Simulation summary

Calculations on Mo(CO)6 adsorbed on a full inhibitor layer of butanal (bound by butanal → C4H7O* + ½ H2; 5.6 per nm²), less one molecule per cell, on bare TiN(100) slab (A = 1.78 nm² per cell) with transition-state theory on r2SCAN+rVV10 (remark: not checked against measurements; with estimated vibrations) yield an Arrhenius activation energy E_a,des for desorption of the intact molecule, T = 250 °C of 0.45 eV, a log10(ν_des / s⁻¹) for desorption of the intact molecule at 250 °C of 16.4, a base-10 logarithm of the rate constant for desorption of the intact molecule in s⁻¹ at 150 °C of 11.0, a base-10 logarithm of the rate constant for desorption of the intact molecule in s⁻¹ at 250 °C of 12.0 and a base-10 logarithm of the rate constant for desorption of the intact molecule in s⁻¹ at 350 °C of 12.7.
Calculations on ZrCl4 adsorbed on a full inhibitor layer of butanethiol (bound by BuSH + OH* → C4H9S* + H2O; 3.3 per nm²), less one molecule per cell, on amorphous HfO2 film surface with an areal OH density of 6.7/nm² (A = 1.19 nm² per cell) with transition-state theory on optB88-vdW//r2SCAN+rVV10 (remark: not checked against measurements; one patch of a glass that a learned potential made; with estimated vibrations) yield an Arrhenius activation energy E_a,des for desorption of the intact molecule, T = 250 °C of 1.71 eV, a base-10 logarithm of the rate constant for desorption of the intact molecule in s⁻¹ at 150 °C of -1.3, a base-10 logarithm of the rate constant for desorption of the intact molecule in s⁻¹ at 250 °C of 2.6 and a base-10 logarithm of the rate constant for desorption of the intact molecule in s⁻¹ at 350 °C of 5.2.
Calculations on H2 adsorbed on a full inhibitor layer of butyltrihydroxysilane (bound by Si(nBu)(OH)3 + H* → SiC4H11O2* + H2O; 2.8 per nm²) on amorphous SiO2 film surface with an areal OH density of 4.1/nm² (A = 1.45 nm² per cell) with transition-state theory on optB88-vdW//r2SCAN+rVV10 (remark: r2SCAN+rVV10 missed its lab check on layers' densities and losses; one patch of a glass that a learned potential made; the slab has a lower form) yield an Arrhenius activation energy E_a,des for desorption of the intact molecule, T = 250 °C of 0.03 eV, a base-10 logarithm of the rate constant for desorption of the intact molecule in s⁻¹ at 150 °C of 12.1, a base-10 logarithm of the rate constant for desorption of the intact molecule in s⁻¹ at 250 °C of 12.2, a base-10 logarithm of the rate constant for desorption of the intact molecule in s⁻¹ at 350 °C of 12.3 and a base-10 logarithm of the rate constant for desorption of the intact molecule in s⁻¹ at 450 °C of 12.3.
With transition-state theory on r2SCAN+rVV10, we obtain for bis(cyclopentadienyl)dihydridomolybdenum adsorbed on a full inhibitor layer of aniline (bound by aniline → C6H6N* + ½ H2; 2.7 per nm²), less one molecule per cell, on bare W(110) (1.48 nm² cell) (remark: not checked against measurements; with estimated vibrations) an Arrhenius activation energy E_a,des for desorption of the intact molecule, T = 250 °C of 1.94 eV, a log10(ν_des / s⁻¹) for desorption of the intact molecule at 250 °C of 17.9, a base-10 logarithm of the rate constant for desorption of the intact molecule in s⁻¹ at 150 °C of -5.2, a base-10 logarithm of the rate constant for desorption of the intact molecule in s⁻¹ at 250 °C of -0.8 and a base-10 logarithm of the rate constant for desorption of the intact molecule in s⁻¹ at 350 °C of 2.2.
With transition-state theory on rev-vdW-DF2//r2SCAN+rVV10, we obtain for bis(acetylacetonato)dicarbonylruthenium adsorbed on a full inhibitor layer of acetylacetone (enol) (bound by Hacac → C5H7O2* + ½ H2; 2.5 per nm²), less one molecule per cell, on bare Ru(0001) (1.57 nm² cell) (remark: not checked against measurements; with estimated vibrations) an Arrhenius activation energy E_a,des for desorption of the intact molecule, T = 250 °C of 1.41 eV, a base-10 logarithm of the rate constant for desorption of the intact molecule in s⁻¹ at 150 °C of 3.6, a base-10 logarithm of the rate constant for desorption of the intact molecule in s⁻¹ at 250 °C of 6.8 and a base-10 logarithm of the rate constant for desorption of the intact molecule in s⁻¹ at 350 °C of 9.0.